Within DFT (r2SCAN), the (041) surface of BaNiZn2 (Cmcm) (no spin) is found to have a WF of 2.96 eV.